DFT results

Cu₂O (space group Fd-3m) / r2SCAN+rVV10 / ΔE relative to Pn-3m 279.8 meV/atom